Within DFT (r2SCAN), Ba2TaSnO6 [No. 123] (uniaxial strain ε = +0.75% along [110]) is found to have a V/N of 15 Å³ per atom.
InGa2N2As [No. 156] was studied in PET-OMat-S (machine-learned potential), where its V/N equals 17 Å³ per atom.
Within PET-MAD-S 1.6 (machine-learned potential), Mg2CdZnTe2Se2 [No. 25] is found to have a V/N of 29 Å³ per atom.
Within DFT (PBEsol), LiPdP [No. 216] is found to have a V/N of 14 Å³ per atom.